Calculated properties

crystal & space group & functional & result \\
\hline
monoclinic PdSeO$_{3}$ (palladium selenite) & P2$_{1}$/m & r2SCAN+rVV10 & magnetic moment 0.0 μB per atom \\
rhombohedral H3 Li1 Mg1 & R$\bar{3}$ & HSE06 hybrid DFT & computed band gap 5.0 eV \\
triclinic B1 K1 S6 Si2 & P1 & HSE06 hybrid DFT & computed least direct gap 3.60 eV \\
monoclinic Cr5 Li1 Se8 & C2/m & r2SCAN meta-GGA & formation energy -0.9 eV per atom \\
tetragonal Mn3 Ru1 & I4/mmm & r2SCAN meta-GGA & bulk modulus 132 GPa \\
tetragonal Ag2 Pd1 Rh1 Zn4 & P4/mmm & r2SCAN meta-GGA & density 9.75 g/cm³; energy above competing phases 45 meV/atom; cohesive energy 2.94 eV/atom; states at Fermi level 0.24 per eV per atom \\
body-centered cubic tin & - & r2SCAN meta-GGA & magnetic moment 0.0 μB per atom \\
Li2ZrN2 & P-3m1 & HSE06 hybrid DFT & magnetic moment 0.0 μB per atom \\
monoclinic Br5 Nb1 S2 Sc1 & C2/m & HSE06 hybrid DFT & computed band gap 2.5 eV \\
tetragonal Be1 Li2 O2 & I$\bar{4}$2d & r2SCANh & volume 8 Å³ per atom \\
tetragonal B1 Ba3 Cl1 S4 & I4/mcm & DFT (PBE) & formation energy -1.7 eV per atom \\
Sc2FeZn & P4/mmm & r2SCAN meta-GGA & largest atomic moment 2.50 μB; magnetisation 0.20 T; size of the spin polarisation at Fermi level 25 %; lead of parallel spins over the best other order 15 meV per magnetic atom \\